Simulation summary

- monoclinic Hf₂N₇Zr₅ in C2/m, under biaxial strain of +2.4% in the (010) plane: PET-OMat-S (machine-learned potential) E_strain 17.88 meV atom⁻¹, mean in-plane stress σ_∥ (positive = tensile) 9.954 GPa
- half-Heusler YPdBi in F-43m, +1% uniaxial strain along [110]: DFT-r2SCAN V/N 25.1 Å³/atom
- monoclinic Bi₃SbSeTe₅ in Cm, under biaxial strain of +2% in the (100) plane: PBE+D3 V/N 34.0 Å³/atom
- tetragonal BaO₂Sn in P4mm: optB88-vdW (remark: doubtful) hole effective mass m_h* harmonically averaged over directions 1.035 m0
- CsCl-type IK: DFT-r2SCAN ρ_calc 3.482 g cm⁻³, average nearest-neighbor distance 3.719 Å, lattice constant a 4.294 Å, K-site bond length averaged over the 8 nearest neighbours 3.719 Å; vs experiment: IK (Fm-3m): density = 3.1257 g/cm³
- Si-II, [110] axis strained uniaxially by +3%: DFT-PBE (remark: doubtful) E_strain 7.911 meV atom⁻¹
- trigonal Co₂Mg₂O₉Ta₂ in P-3c1: PBE+U formation energy from the elements -2.76 eV atom⁻¹
- PtNi3SiGe3 in Pm: DFT-PBE V/N 14.2 Å³/atom